{"compound": "ZrPt2Se3Te3", "space_group": "P3m1", "method": "DFT (LDA)", "calculated band gap [eV]": 0.00}
{"compound": "C5H8BrIN2OS", "space_group": "P-1", "method": "SCAN0", "calculated band gap [eV]": 4.36}
{"compound": "MnCo3Ga2", "space_group": "P-3m1", "system": "pressurized to 6 GPa", "method": "PBEsol+SOC", "density of states within about 0.4 eV of the Fermi level [states/eV per atom]": 0.643, "largest spin moment on one atom [μB]": 2.818, "largest orbital moment on one atom, in size [μB]": 0.017}
{"compound": "AgLiCdSiSe4", "space_group": "I-4", "method": "DFT-PBEsol", "volume [Å³ per atom]": 24.2}